Computed values

Calculations on KLiBi2O6 (R3) with GGA-PBE (remark: doubtful) yield a harmonic average of the effective mass of holes over crystal directions of 3.140 m₀.